When Cu2Ga2STe3 in C2 is calculated with DFT-HSE06, the computed electronic band gap is 1.45 eV. We ran DFT-r2SCAN on Ti2N2O in I4/mmm and found that its volume is 14.2 Å^3/atom. When Ti2ZrZn3 in P4/mmm (on the lattice of Ti2NbZn3) is calculated with DFT-HSE06, the near-Fermi-level density of states (DOS, window half-width ≈ 0.2 eV) is 0.675 states/eV per atom. We ran DFT-PBEsol on Sr2Pd2Au2Si3Ge in C2 and found that its volume is 19.0 Å^3/atom. When NaIn2Cl3 in Immm is calculated with DFT-PBEsol, the lowest zone-centre optic mode frequency (negative when imaginary) is -44.27 cm⁻¹, the average high-frequency dielectric constant is 5.038 and the long-wavelength index of refraction (isotropic average) is 2.244. When CdZrSeO6 in P312 (on the lattice of CdTiSeO6) is calculated with B1WC, the computed electronic band gap is 3.27 eV. When InAl4P3As2 in R3m (at 4.5 GPa) is calculated with DFT-HSE06, the computed Eg^dir is 2.756 eV. When RbNaLi2Se2 in P4mm (on the lattice of RbNaLi2S2) is calculated with WC, the computed Eg^dir is 2.195 eV. We ran DFT-PBEsol on Ta2NbWSe6 in R3 and found that its near-Fermi-level density of states (DOS, window half-width ≈ 0.2 eV) is 0.646 states/eV per atom. We ran DFT-r2SCAN on BaCF in C2/m (-1.2% biaxial strain in the (001) plane) and found that its ΔE vs. the undeformed cell is 1.601 meV atom⁻¹ and its average in-plane stress (σxx + σyy)/2 (tensile > 0) is -0.981 GPa. When Mn3Te4 in R-3m is calculated with r²SCAN+rVV10 (remark: without LO-TO splitting), the highest optical phonon frequency at Γ is 201 cm⁻¹. When W2TiMoTe8 in Pmm2 is calculated with DFT-HSE06, the near-Fermi-level density of states (DOS, window half-width ≈ 0.4 eV) is 0.301 states/eV per atom. We ran DFT-PBEsol on Hf2NbSi in P4/mmm (on the lattice of Hf2NbGa) and found that its electrical resistivity at 300 K is 35.0 μΩ·cm. When CaMg3SnN4 in Cm is calculated with DFT-r2SCAN (remark: doubtful), the hole conductivity effective mass (directional harmonic mean) is 1.186 m₀. When RhPt5 in P4/mmm is calculated with DFT-HSE06, the volume is 14.9 Å^3/atom. When Sn2MgO2Cl2 in C2/m is calculated with DFT-HSE06, the computed Eg^dir is 3.393 eV. When CaAg2SiSeS3 in P1 is calculated with DFT-r2SCAN, the volume is 22.2 Å^3/atom. When KLiSeO4 in F-43m is calculated with DFT-r2SCAN (remark: doubtful), the hole conductivity effective mass (directional harmonic mean) is 2.296 m₀. When Sr2Mn2SnGe in Imma is calculated with DFT-r2SCAN (remark: not the ground state; doubtful), the bulk modulus K is 43 GPa. We ran DFT (LDA) on LaO in Fddd and found that its near-Fermi-level density of states (DOS, window half-width ≈ 0.4 eV) is 0.463 states/eV per atom. We ran DFT-r2SCAN on Sr2HfS4 in Pbam (+1% uniaxial strain along [010], other dimensions held) (remark: without LO-TO splitting) and found that its highest optical phonon frequency at Γ is 335 cm⁻¹. When In3GaSe3S in R3m (at 2 GPa) is calculated with r²SCAN+D3(BJ), the lattice parameter a is 3.866 Å, the lattice parameter c is 48.03 Å, the density ρ is 5.474 g/cc, the mean nearest-neighbor separation is 2.548 Å, the shortest bond length from Ga to its first coordination sphere is 2.486 Å and the longest Ga–neighbour distance in the first coordination sphere is 2.587 Å. When In2Al3GaAs4P2 in Cm (at 3 GPa) is calculated with evGW@r²SCAN, the computed electronic band gap is 1.57 eV. We ran r²SCAN+D3(BJ)-ATM on KYO2 in P6_3/mmc and found that its formation energy per atom is -3.07 eV/atom.